First-principles data

r²SCAN+rVV10 run on otherwise clean (110)-oriented GaSb surface, reaction PH3(g) + Cl* → PH2* + HCl(g) (exchange with a surface group; the molecule's H atom bonds to the surface group's Cl atom, and the rest of the molecule stays on the surface) at a surface Ga atom, adjacent Sb-H group, surface supercell of 1.58 nm² finished: ΔE_ZPE of adsorption, prior to reaction = 0.08 eV, ZPE contribution to the overall reaction energy, with reactants and products both at infinite separation = -0.03 eV
r²SCAN+rVV10 run on H-covered 4H-SiC(000-1), reaction Cl(g) + H* → HCl(g) (abstraction by a radical) at a surface C atom, 0.98 nm² cell (remark: a state is metallic, and so sensitive to the k-mesh; the surface has already gained unpaired spins) finished: ΔE_ZPE for reactant adsorption before reaction = 0.00 eV
r²SCAN+rVV10 run on unterminated amorphous InGaZnO4, reaction ZnEt2 → ZnEt* + Et* (dissociative adsorption), calculated in a cell of 1.16 square nanometers (remark: one patch of a glass that a learned potential made) finished: ΔE_ZPE for reactant adsorption before reaction = -0.01 eV, ZPE contribution to the product energy relative to the separated reactants = 0.00 eV
r²SCAN+rVV10 run on β-Si3N4(0001) with 6.0 × 10¹⁴ OH/cm² and 6.0 × 10¹⁴ NH/cm², etch step (*N)2(*NH)Si(OH) + H2O(g) → (*N)(*NH)Si(OH)2 + *NH (H2O breaking the Si-N back bond (to *N), with a neighbouring group of the surface as the proton's relay), computational cell spanning 1.50 nm² in the surface plane (remark: the surface is metastable, as it has a lower form) finished: ΔZPE_ads (before reaction) = 0.1 eV, ΔZPE_rxn (separated reactants → product) = 0.11 eV
r²SCAN+rVV10 run on (110)-oriented AlAs surface, otherwise free of adsorbates, reaction AsH3(g) + Cl* → AsH2* + HCl(g) (exchange with a surface group; the molecule's H atom bonds to the surface group's Cl atom, and the rest of the molecule stays on the surface) at a surface Al atom, H adsorbed on a neighboring As atom, simulation cell of 1.36 nm² finished: ΔE_ZPE for reactant adsorption before reaction = 0.06 eV, ΔE_ZPE of reaction, separated products minus separated reactants = -0.03 eV
r²SCAN+rVV10 run on (111) surface of silicon with one H atop every top-layer Si atom, etch step (*Si)2SiI2 + I(g) → (*Si)SiI3 + *Si• (I• breaking the Si-Si back bond; once the site has reacted with 1 HI), simulation cell with a 1.15 nm² cross-section parallel to the surface (remark: without the halogen atom's spin-orbit coupling) finished: zero-point vibrational energy correction to the adsorption energy before reaction = 0.01 eV
r²SCAN+rVV10 run on α-cristobalite SiO2(101) with a single-silanol density of 4.9 nm⁻², reaction O-ZrCl(OH)2* + H2O → O-Zr(OH)3* + HCl (co-reactant's ligand exchange; following O-H* + ZrCl4 → O-ZrCl3* + HCl and then O-ZrCl3* + H2O → O-ZrCl2(OH)* + HCl and then O-ZrCl2(OH)* + H2O → O-ZrCl(OH)2* + HCl; the grafted Zr is bonded to one O and one OH of the surface), calculated in a cell of 1.63 square nanometers finished: ΔE_ZPE for reactant adsorption before reaction = 0.09 eV, ΔE_ZPE of reaction, separated products minus separated reactants = -0.10 eV
r²SCAN+rVV10 run on (10-10) face of AlN with no preadsorbed species, etch step *Al + *NH2 + HBr(g) → *Al-Br + NH3(g) (HBr turning NH2 into NH3; once the site has reacted with 2 HBr), computational cell spanning 0.93 nm² in the surface plane finished: ΔZPE_ads (before reaction) = 0.02 eV, zero-point vibrational energy (ZPVE) correction to the reaction energy, with reactants and products at infinite separation = 0.04 eV
r²SCAN+rVV10 run on β-ZrF4(100), ligand transfer F* + TiBr4 → Br* + TiFBr3, which hands Br to a top Zr atom (originally bonded to 6 F), 1.54 nm² cell finished: zero-point vibrational energy correction to the adsorption energy before reaction = 0.04 eV, ZPE(separated products) − ZPE(separated reactants) = 0.00 eV
r²SCAN+rVV10 run on LiF surface with (100) orientation, ligand transfer F* + Zn(acac)2 → acac* + ZnF(acac), which hands acac to a top Li atom (originally bonded to 5 F), simulation cell with a 1.18 nm² cross-section parallel to the surface (remark: crowded by its periodic images) finished: zero-point vibrational energy correction to the adsorption energy before reaction = 0 eV
r²SCAN+rVV10 run on rutile SnO2(110), hydroxylated with 4.7 terminal OH/nm² and 4.7 bridging OH/nm², reaction O-H* + InEt3 → O-InEt2* + C2H6 (first ligand exchange), cell cross-section 1.29 nm² parallel to the surface (remark: charge probably enters the slab's conduction band, so it's sensitive to the k-mesh and method; sensitive to the slab's thickness) finished: ΔE_ZPE of adsorption, prior to reaction = 0.00 eV
r²SCAN+rVV10 run on hydroxylated monoclinic HfO2 (-111) with terminal OH, bridging OH and H2O densities of 2.3, 2.3 and 2.3 nm⁻² respectively, reaction O-H* + HfCl4 → O-HfCl3* + HCl (first ligand exchange), calculated in a cell of 1.31 square nanometers (remark: includes a rearrangement of the surface; other bonds change too) finished: ΔE_ZPE for reactant adsorption before reaction = 0.02 eV